Calculated properties

r2SCAN predicts that Bi₂MgTiO₆ (bismuth magnesium titanate) (R3) has a net magnetization of 0.00 μ_B/atom.

r2SCAN predicts that Li5Ti10B24 (P6/mmm) has a mass density of 3.32 g/cc, a decomposition energy ΔEd (compound minus competing phases) of 14 meV per atom, a cohesive energy of 6.11 eV per atom and a DOS(EF) of 0.13 per eV per atom.

r2SCANh gives IrTa₇Nb₇ReO₄₀ (P1) an E_form of -2.70 eV per atom.

HSE06 predicts that Li₁₂Cu₅MgAl₁₅Se₇S₂₅ (P1) has a computed minimum vertical gap between the valence and conduction bands of 3.97 eV and a computed band-gap energy (incl. SOC) of 3.95 eV.

r2SCAN predicts that Hf₁₂Re₅Os₄Au₅ (C2/m) has a net magnetization of 0.00 μ_B/atom.

the study of doping limits (r2SCAN, against HSE06's band edges) predicts that CuP15 (P21/c) has an EF − EV at the p-type doping limit of 0.62 eV, an n-type pinning energy below the CBM of 0.54 eV and a lesser of the p-type doping limit above EV and the n-type doping limit below EC of 0.54 eV.

r2SCAN predicts that Li₇Sr₈Mg₂MnGa₈Al₁₄N₃₁ (P1) has an E_form of -1.07 eV per atom.

r2SCAN predicts that ScFe₂Si₂ (I4/mmm) has a net magnetization of 0.97 μ_B/atom.

r2SCAN predicts that Zr₃PbB₅ (P-6m2) has an area-weighted mean surface energy from the Wulff construction of 0.64 J/m^2, an area fraction of the dominant facet family in the Wulff shape of 82 % and an elongation of the equilibrium morphology of 1.

r2SCAN gives Pd₁₉Tl₅ (P4/mmm) a net magnetization of 0.00 μ_B/atom.

r2SCAN predicts that Au5Zn (Cmmm) has an elastic shear modulus of 18 GPa and a Young's modulus of elasticity of 53 GPa.

r2SCAN+rVV10 gives Mg₈SbTe₆I (Pmn2₁) a compression modulus of 35 GPa.

r2SCAN+rVV10, against HSE06's band edges gives Hᵢ in HgBeTe₂ (P4₂/m) an energy separation between the deepest defect level and the nearest band edge of 0.72 eV, an EC − ED of 1.36 eV and an acceptor level above the VBM of 0.72 eV.

r2SCAN+U+rVV10 gives Ba₃Ti₂O₆(O₂) (Cm) a computed minimum vertical gap between the valence and conduction bands of 2.46 eV.

r2SCAN gives Sc₅Hf₂Ta₃Os₁₀ (R-3m) an E_form of -0.63 eV per atom.

r2SCAN gives Al₂WO₆ (P-31m) a mass density of 6.63 g/cc, a decomposition energy ΔEd (compound minus competing phases) of 32 meV per atom and a cohesive energy of 6.40 eV per atom.

r2SCAN predicts that MgZrInB3 (R-3m) has a cell volume per atom of 13.2 Å^3/atom.

r2SCAN predicts that Hᵢ in Sr₆Mg₁₉Al₄ (F-43m) has a single-atom hydrogen binding energy in the host of 0.85 eV, a ΔV on adding one H atom of -10.4 Å3 and a M_tot(host cell + one H atom) − M_tot(host cell) of -1.02 μB.

r2SCAN predicts that a (10-10) slab of LaAl₃C₃ (P6₃mc) has a surface energy σ of 1.31 J/m^2.

r2SCAN gives Na₁₂BiNb₃O₁₆ (R3m) a compression modulus of 70 GPa.

r2SCAN gives a (001) slab of Ti₂V₂Mo₆ZnGe₃C₈ (Cm) a DFT-r2SCAN adsorption energy of atomic fluorine of -0.46 eV.

r2SCANh gives Ca₄Fe₁₄O₂₅ (R32) a cell volume per atom of 11.4 Å^3/atom.

r2SCAN gives ordered Rb₀.₅Na₀.₅HoO₂ (P-6m2) an E_form of -3.03 eV per atom.

r2SCAN predicts that HgInPSe (Pmn2₁) has a compression modulus of 55 GPa.